DFT results

SrMg2As2 (space group I4/mmm)
functional: PBEsol+D3(BJ)
remark: doubtful: the gap is so narrow that the bands may be crossed or inverted
calculated lowest direct bandgap: 1.010 eV